r²SCAN run on amorphous In2O3, O atom (bonded to 4 In; 3.11 Å from the defect) at an O vacancy holding one H (charge +1; as H on metal; the missing O was bonded to 4 In; nearest metals In at 2.3 Å, In at 2.4 Å, In at 2.5 Å, In at 2.6 Å and In at 3.5 Å) (remark: not checked against measurements; a learned potential made the glass; without the cell's charged background, about 0.2 eV higher per unit of positive charge; with the core hole its sign may differ) finished: initial-state O 1s binding-energy shift (relative to its element's mean in the defect-free film) = 0.39 eV, initial-state O 1s binding-energy shift (relative to the same atom without the defect) = 0.02 eV
r²SCAN run on Ag at the Mo/TaN coincidence phase boundary, (110) plane of Mo against the Ta-terminated (0001) plane of WC-type TaN, one solute atom per 1.05 nm², matched at 15:14 surface cells, rotated by 0.4°, TaN strained by 1.4% and -0.7% (remark: not checked against measurements; an idealized interface, with no sites tried inside the TaN; the host has moments that may be an artifact) finished: free-surface segregation energy from a substitutional site in bulk Mo (negative if bound) (solute on the TaN fracture surface) = -2.37 eV
rev-vdW-DF2 run on HfSSe (S-Hf-Se upward) on SnS2, AbC BaC stacked heterobilayer, sites lettered from the bottom, anions in capitals, strained to a common lattice (remark: not checked against measurements) finished: computed band gap = 0.47 eV
r²SCAN run on hexagonal Os [P6_3/mmc], self-supporting film (orientation (0001), thickness 1.08 nm), 5 atomic layers, with 7.7 N atoms/nm² adsorbed in an ordered layer on the top face finished: relaxed interlayer spacing (layers 1 and 2 from the top) = 2.131 Å, relaxed interlayer spacing (layers 2 and 3 from the top) = 2.204 Å, relaxed interlayer spacing (layers 3 and 4 from the top) = 2.159 Å
DD-r2SCAN run on monoclinic Ga2O3, Bi atom occupying a Ga lattice site, on the Ga site with 6 O neighbours at a mean 2.00 Å, net spin 0 μB at charge +2 and 1 μB at charge +1 finished: mass-weighted displacement ΔQ between the charge states (+2/+1) = 2.12 amu^½ Å, largest displacement of an atom between the charge states (+2/+1) = 0.16 Å
rev-vdW-DF2 run on SiH2I adsorbed on Si-terminated CoSi2(111) precovered with 1.8 PF3 per nm², 1.12 nm² cell (remark: this method missed its lab check on clean surfaces) finished: formation energy (against SiH4(g), HI(g) and H2(g)) = -1.78 eV, change in adsorption energy from the clean surface (positive if weaker) = 0.02 eV
r2SCAN on r2SCAN+rVV10 geometries run on hexagonal 2H-MoS2 (P63/mmc) with S sites 2.08% occupied by Br (7.7×10²⁰ dopants/cm³), bulk layered crystal, periodic array of neutral dopants, at the undoped r2SCAN+rVV10 lattice, site symmetry 3m, no spin-orbit coupling (remark: not checked against measurements; another form is close in energy, and other methods may prefer it; its carriers are neither clearly free nor bound) finished: computed change in the band gap on doping (between the host-like band edges) = -0.054 eV
harmonic transition-state theory on RPBE//rev-vdW-DF2 run on surface reaction SiCl4* → SiCl3* + Cl* on nickel-terminated δ-Ni2Si(100) (axes b < a < c) precovered with 15.3 silicon atoms/nm², 1.05 nm² cell finished: log10 of the backward rate constant in s⁻¹ (300 °C, per site at unit coverages) = -0.1, log10 of the reaction probability per collision from the gas (300 °C) = -14.2
r²SCAN run on Pd_W in a-W36Si14N50, mean over sites (remark: not checked against measurements; a learned potential made the glass; only 1 site gave a value; sites were chosen for an easy hop of the host's atom) finished: binding energy to a neighbouring W vacancy (positive if they attract) = 0.76 eV
HSE06 on r2SCAN geometries run on amorphous In-Ga oxide (In:Ga = 1:5), Ga atom (with a share of the trapped electrons; neighbours O at 1.86, 1.90 and 1.96 Å; nearest metal Ga at 2.62 Å; 1.41 Å from the defect) at an O vacancy (charge 0; the missing O was bonded to 1 In and 2 Ga; nearest metals Ga at 1.3 Å, Ga at 1.4 Å, In at 2.6 Å, Ga at 3.3 Å and In at 3.7 Å) (remark: such values missed their lab check; a learned potential made the glass) finished: quadrupole coupling C_Q of ⁷¹Ga = -24.2 MHz, field-gradient asymmetry η = 0.53
r²SCAN run on N diffusion along the Σ3(112)[1-10] symmetric tilt GB in fcc Cu (remark: this method missed its lab check) finished: energy of the substitutional N above the most stable state of N there = 0.52 eV, energy of the interstitial N above the most stable state of N there = 0.00 eV
r2SCAN+rVV10 run on Si28B24N54C8H10 model of amorphous SiBCN with 8 at.% hydrogen, reaction B-N + CH3OH → B-OCH3 + H-N of one molecule with one B-N bond, at one 1.51 Å bond picked as typical, with the attacked B bonded to 2 N and 1 C, and the leaving N to 1 B and 2 Si at angles of 124° and 140° to the bond, in the product (remark: the glass is a bond-switching model; the attacked bond doesn't fully break) finished: distance from the attacked B to the leaving N = 1.73 Å, distance from the attacked B to the molecule's O = 1.48 Å, distance from the molecule's O to the transferred H = 2.70 Å, distance from the leaving N to the transferred H = 1.03 Å
harmonic transition-state theory on RPBE//rev-vdW-DF2 run on reaction Al(C2H5)2(Cp)* → Al(C2H5)2* + (Cp)* on Al-terminated NiAl(100) (remark: an adsorbate's ring lies on the surface, and has nearly left its metal; no saddle was found on the path) finished: log10 of the forward rate constant in s⁻¹ (200 °C) = 13.0, log10 of the forward rate constant in s⁻¹ (300 °C) = 13.1, log10 of the forward rate constant in s⁻¹ (400 °C) = 13.1
r2SCAN+rVV10 run on MoCl5 on chlorinated monoclinic HfO2(-111) with 2.3 singly coordinated (terminal) and 6.9 bridging Cl per nm², coverage 0.76 per nm², intact finished: net Bader charge on the adsorbate = -0.07 e, vacuum level shift on adsorption = 0.44 eV, magnitude of the adsorbate's Hirshfeld spin moment = 0.98 μB
rev-vdW-DF2 run on a parallel bilayer of GaSe-type AlSe on ZrS2 in AbC CaaC stacking, sites lettered from the bottom, anions in capitals, strained to a common lattice (remark: not checked against measurements; sensitive to the choice of valence shells) finished: energy relative to AbC AbbA stacking = 72.04 meV per unit cell, interlayer spacing between the facing atomic planes = 3.628 Å
LAK ΔSCF on r2SCAN geometries run on amorphous gallium-zinc oxide (1:2 Ga:Zn), Zn atom (with a share of the trapped electrons; neighbours O at 1.99, 1.99 and 2.02 Å; nearest metal Zn at 2.43 Å; 1.76 Å from the defect) at an O vacancy holding one H (charge -1; as H on metal; the missing O was bonded to 4 Zn; nearest metals Zn at 1.8 Å, Zn at 1.8 Å, Zn at 2.0 Å, Zn at 2.2 Å and Ga at 3.1 Å) (remark: not checked against measurements; a learned potential made the glass; it may ionize in a larger cell; metals trap two of the electrons, and in HSE06 such forms are almost never as stable as charge +1; without the cell's charged background, about 0.2 eV higher per unit of positive charge) finished: core-level Zn 2p binding-energy shift (relative to its element's mean in the defect-free film) = -0.65 eV
harmonic transition-state theory on rev-vdW-DF2 run on decomposition of surface-bound N2H4 to surface-bound NH2NH and H on Rh(111) with 11.9 coadsorbed F atoms per nm², 1.01 nm² cell (remark: this method missed its lab check on clean surfaces' barriers; a lower path, on which other bonds change too, may exist) finished: log10 of the forward rate constant in s⁻¹ (200 °C) = -9.6, log10 of the forward rate constant in s⁻¹ (300 °C) = -5.5, log10 of the forward rate constant in s⁻¹ (400 °C) = -2.7, log10 of the backward rate constant in s⁻¹ (300 °C, per site at unit coverages) = 2.6
RPBE-D3//r2SCAN+rVV10 run on Si(CH3)3Cl/GaP(110) (clean surface), coverage 0.80 per nm², intact (remark: the same calculation in r2SCAN+rVV10 missed its lab check) finished: adsorption energy (negative if bound) = -0.49 eV
r²SCAN run on amorphous indium-zinc oxide (1:2 In:Zn), O atom (bonded to 2 In and 2 Zn; 3.86 Å from the defect) at interstitial H (charge -1; as a hydroxyl; nearest metals Zn at 2.2 Å, Zn at 2.4 Å, Zn at 2.5 Å, In at 2.7 Å and In at 2.7 Å) (remark: such values missed their lab check; a learned potential made the glass; metals trap two of the electrons, and in HSE06 such forms are almost never as stable as charge +1; includes a lasting rearrangement of the glass) finished: quadrupole coupling C_Q of ¹⁷O = 1.92 MHz, field-gradient asymmetry η = 0.74
ωB97X-D3(BJ) run on the gas-phase protolysis MnCp2 + CH3OH → Mn(CH3O)Cp + CpH (remark: a ground state's spin is unsure) finished: activation entropy at 298 K and 1 bar (from separated reactants, sextet path) = -151.5 J/(mol K), zero-point contribution to the activation enthalpy (from separated reactants, sextet path) = -8.7 kJ/mol
r²SCAN run on amorphous In-Zn oxide (In:Zn = 1:5), O atom (bonded to 4 Zn; 3.05 Å from the defect) at an O vacancy (charge +2; the missing O was bonded to 4 Zn; nearest metals Zn at 2.2 Å, Zn at 2.2 Å, Zn at 2.3 Å, Zn at 2.6 Å and In at 2.9 Å) (remark: such values missed their lab check; a learned potential made the glass) finished: quadrupole coupling C_Q of ¹⁷O = 4.31 MHz, field-gradient asymmetry η = 0.21
RPBE//r2SCAN+rVV10 run on bare W(110), reaction NMe2* → MeN=CH2* + H* (ligand's decomposition on a metal; following HNMe2 → NMe2* + H), 1.13 nm² cell (remark: not checked against measurements) finished: reaction energy = -0.72 eV, reaction energy (to the product, at the best site found) = -0.82 eV
RPBE//rev-vdW-DF2 run on reaction Ru(dmbd)(CO)3* → Ru(dmbd)(CO)2* + CO* on Ru(10-15) precovered with 5.9 CO per nm², 1.69 nm² cell, dmbd: 2,3-dimethylbutadiene (remark: any barrier to entering the layer is left out; no saddle, and the path may rise further) finished: energy of the proposed path's top relative to the gas-phase reactant = -0.14 eV
DD-RSH-CAM run on HfZrO4 [P21], Rh on Zr's site, an ordered alloy (remark: not converged with the cell's size; less sure for a partly filled d or f shell; a charge may not be stable; the carriers may be the host's own) finished: transition level above valence band (+3/+2) = 0.94 eV, transition level below conduction band (+3/+2) = 5.78 eV